undercoordinated C site (three Si neighbors, one dangling bond) to which H has been added near the boundary between SiO2 and the polar planes of 4H-SiC, 0.9 Å from the SiO2/4H-SiC(000-1) C-face interface (interface 2), on the 4H-SiC side; HSE06 (remark: one site in one model; shallow levels aren't counted; a lower structure may be missing); charge state of lowest formation energy for EF from Ev to Ec of 4H-SiC 0.00 e
O vacancy close to the interface between Al2O3 and 4H-SiC(0001), interface 1, 4H-SiC (0001) (Si face)/amorphous Al2O3, d = 5.4 Å into the Al2O3, site bonded to 3 Al atoms; TASK (remark: one site in one model; shallow levels aren't counted); charge state of lowest formation energy for EF from Ev to Ec of 4H-SiC 0.00 e